Calculated properties

MgZnO2 (R-3m), neutral Zn-on-Mg antisite, under -1.6% of biaxial strain in the (0001) plane ({111} on the underlying cubic axes), 28-atom cell | DFT-PBE | mean outward shift of the defect site's first shell of neighbours: 0.031 Å | largest shift of a host atom: 0.031 Å
ScInAlN3 (P3m1), (11-20) slab, 6.2 Å film | DFT-PBEsol | electron affinity: 4.17 eV
Ga5P2As2Sb (Cm) | DFT-PBE | lattice constant a: 7.034 Å | lattice constant b: 4.063 Å | lattice constant c: 16.79 Å
rutile GeO2 (P4_2/mnm), (110) slab, 12.5 Å film | PBEsol+D3(BJ) | electron affinity: 6.49 eV
RuCuAl2 (P4/mmm), aluminum-site tin (SnAl), 1 in 16 | DFT-PBEsol | substitution energy: 1.30 eV
RuNiGeSi (P21) | SevenNet-l3i5 (machine-learned potential) | bulk modulus: 174 GPa
PbMgSeTe (R3m), lead-site bismuth (BiPb), 1 in 7 | DFT (r2SCAN) | lattice constant a: 4.237 Å | lattice constant c: 21.44 Å | mean distance from the doped site to its 6 nearest neighbours: 3.140 Å | change in volume per atom: 0.099 %
PbCdSSe (R3m) | r2SCAN+rVV10 | lattice constant a: 4.018 Å | lattice constant c: 20.97 Å